Computed values

DFT (r2SCAN) predicts that a V_O carrying 2 extra H atoms near the HfSiO4/Si(001) heterointerface (0.4 Å into the amorphous HfSiO4 from interface 1, the upper (001) face of Si against HfSiO4) (remark: one site in one model; the passivant doesn't stay bonded at the defect; not checked against measurements) has a binding energy (positive if bound) relative to 2 separate atoms of interstitial H 7.6 Å into the amorphous HfSiO4 (Fermi level at mid-gap of Si) of 1.25 eV and a binding energy (positive if bound) relative to 2 separate atoms of interstitial H 7.6 Å into the amorphous HfSiO4 (Fermi level at the CBM of Si) of 0.49 eV.